thallium indium fluoride Tl3InF4 [I4mm]; r²SCAN+rVV10 (remark: doubtful: the cell and its end members may not have kept one structure); mixing enthalpy with respect to P4/nmm TlF and P4/nmm InF: -6.128 meV per atom
thallium indium fluoride TlIn3F4 [I4mm]; rVV10 (remark: doubtful: the cell and its end members may not have kept one structure); mixing enthalpy with respect to P4/nmm TlF and P4/nmm InF: -4.529 meV per atom